DFT results

fluorinated monoclinic HfO2(-111), with 18.3 F per nm², C atom (bonded to 3 H and Al; one of 2 alike) of intact adsorbed AlMe3, coverage 0.76 per nm² by PBEsol ΔSCF on r2SCAN+rVV10 geometries (remark: its lab check passed, but had no case like this; the surface is metastable, as it has a lower form; partly dissociated, with a bond stretched by over 18%; at best metastable, as a reacted form is lower; a bond of the surface opens) -> C 1s BE (vs. E_vac of the adsorbate-free surface, one-point calibration to experiment) 289.71 eV